DFT-r2SCAN gives AgFeC$_{2}$O$_{6}$ (#148) a mass per unit volume of 4.37 g/cc and a cohesion energy of 5.29 eV per atom.
PBEsol+U+V gives Cu$_{2}$CO$_{3}$Br$_{2}$ (#5) (element: Cu) a mean U_LR of 8.61 eV, a mean extended Hubbard parameter V for metal–ligand pairs (linear response) of 0.71 eV and a d-orbital contribution to the valence band maximum from PBEsol+U+V of 3 %.
r2SCAN+rVV10 gives Ga$_{2}$S$_{3}$O$_{10}$F$_{2}$ (#5) a mass per unit volume of 3.15 g/cc and a cohesion energy of 4.40 eV per atom.
DFT-r2SCAN predicts that ZnCu$_{2}$Mg$_{2}$Si (#63) has a mass per unit volume of 5.13 g/cc, an energy relative to the most stable decomposition products of 15 meV/atom, a cohesion energy of 3.09 eV per atom and an electronic density of states at the Fermi level N(E$_{F}$) of 0.16 per eV per atom.
r2SCAN+U predicts that Pb2MnF6 (Cmce) has a formation enthalpy of -2.7 eV per atom.
DFT-r2SCAN predicts that PdAg$_{2}$Cl$_{6}$ (#12) has a formation enthalpy of -0.6 eV per atom.
r2SCAN+rVV10 predicts that SrV$_{2}$O$_{6}$ (strontium metavanadate) (#31) has a net magnetic moment μ of 0.0 μ_B/atom.
r2SCAN+rVV10 gives LiSAF (LiSAF) a mass per unit volume of 3.48 g/cc, an energy relative to the most stable decomposition products of 7 meV/atom and a cohesion energy of 5.30 eV per atom. Experimentally, it has a density of 3.45 g/cm³ (trigonal, 300 K).
DD-r2SCANH with spin-orbit coupling gives CuSiB$_{6}$ (#41) a calculated band gap of 1.6 eV.
DFT-PBE predicts that AlIrTi (#62) has a formation enthalpy of -0.8 eV per atom.
DFT-r2SCAN predicts that Mn2CoGa (Imm2) has a mean atomic volume of 13 Å3/atom.
DFT-PBE gives MnMg$_{2}$NaTe$_{4}$ (#31) a mean atomic volume of 35 Å3/atom.